Within DFT (r2SCAN), SrAl2NF5 (space group Immm) is found to have a calculated density of 3.67 g cm⁻³ and a cohesive energy (E_coh) of 5.09 eV per atom.

BeGaBS4 (space group I-4) was studied in DFT (r2SCAN), where its ΔH_f equals -0.81 eV per atom.

BaTiO3 (space group C2221) was studied in DFT (r2SCAN), where its ΔH_f equals -3.40 eV per atom. Experimentally, BaTiO3 (tetragonal, P4mm) has a formation enthalpy of -1641 kJ/mol, or -3.402 eV/atom.

Within DFT (PBE), mu-Nb6Co7 (space group R-3m) is found to have a volume per atom of 13.7 A^3/atom.

Ba2Sc2O5 (space group P4/nmm) was studied in DFT (r2SCAN), where its calculated density equals 5.10 g cm⁻³ and its cohesive energy (E_coh) equals 6.35 eV per atom.

Within r²SCAN+U, Ra2VWO6 (space group Fm-3m) is found to have a magnetic moment of 0.00 Bohr magnetons per atom.

Within DFT (r2SCAN), Ti2HgCBi2 (space group P63/mmc) is found to have a shear modulus G of 18 GPa and an elastic modulus of 47 GPa.

Within HSE06+D3, Pb2ZrO6 (space group P-31m) is found to have a ΔH_f of -1.45 eV per atom.

A (10-10)-oriented surface of MoOs2B (space group P-6m2) was studied in DFT (r2SCAN), where its surface energy γ equals 3.10 J/m².

Within DFT (r2SCAN), LaAuCN2 (space group P21/m) is found to have a volume per atom of 17.0 A^3/atom.

Within DD-r²SCANH with spin-orbit coupling, LiGaB2O5 (space group P-1) is found to have an excess of the smallest direct bandgap over the fundamental bandgap at the DD-r2SCANH level of 0.07 eV.

Within r²SCAN+rVV10, TlBa2Br5 (space group I4/mcm) is found to have a magnetic moment of 0.00 Bohr magnetons per atom.

Ca3Bi6Te2Cl8 (space group R-3m) was studied in r²SCAN+rVV10, where its ΔH_f equals -1.49 eV per atom.

CsCuF5 (space group Cc) was studied in DFT (r2SCAN), where its volume per atom equals 17.2 A^3/atom.

Mn3Fe3BP2 (space group P-62m) was studied in DFT (r2SCAN), where its largest site-resolved magnetic moment equals 2.95 μB, its magnetic polarization J equals 1.72 T, its absolute DOS spin polarization at E_F equals 48 % and its energy of the lowest non-ferromagnetic order relative to the ferromagnetic state equals 35.7 meV per magnetic atom.

Rh2O3(II)-type Ga2O3 (NSP calculation) was studied in r²SCAN+U, where its ΔH_f equals -2.10 eV per atom. When Ga2O3 (C2/m) is measured, the formation enthalpy is -1089 kJ/mol (298.15 K).